Calculated properties

Within LDA, neutral antisite gallium on the aluminum sublattice (site 1 of 3) in GaAlO₃ [#8] (relative to the pure elements, supercell of 30 atoms) (remark: doubtful: it includes the strain energy of another functional's geometry) is found to have a defect formation energy of 3.5 eV.